When CoSi₂ thermal ALD on Co/Si-terminated CoSi₂(110) using sequential pulses of CoCl₂(TMEDA), SiHCl₃ and H₂ (doses: 10 Pa for 2 s then 100 Pa for 10 s then 100 Pa for 10 s, with 5 s purges, tmeda: tetramethylethylenediamine) is calculated with a mean-field microkinetic model on r²SCAN+rVV10//rev-vdW-DF2 (worse than guessing on published processes) (remark: this model missed its lab check; growth from the precursor alone may be false; the model has no sink for the precursor's carbon, so any that stays limits growth; some by-products' volatility is assumed; self-limited growth, off the film's composition), the net growth per cycle (GPC) of Co at 400 °C is 4.0 atoms/nm² and the net growth per cycle (GPC) of Si at 400 °C is 4.2 atoms/nm².